{"compound": "Y2BNBr2", "space_group": "No. 8", "system": "nanosheet, N = 2 layers", "method": "PBE+D3(BJ)", "remark": "doubtful", "work function Φ [eV]": 4.7}
{"compound": "γ-InSe", "space_group": "R3m", "system": "sheet, 2 layers", "method": "PBE+D3(BJ)", "effective mass of electrons [mₑ]": 0.15}
{"compound": "Rb2Sn2O3", "space_group": "No. 166", "method": "PBEsol", "enthalpy of formation [eV per atom]": -1.5}
{"compound": "ZrTiC2", "space_group": "Pmmn", "system": "(010) surface, 9.1 Å film", "method": "PBE", "average nearest-neighbor distance [angstrom]": 2.199, "vertical distance between the film's topmost and bottommost nuclei [angstrom]": 6.888, "minimum atomic pair distance r_min [angstrom]": 2.113}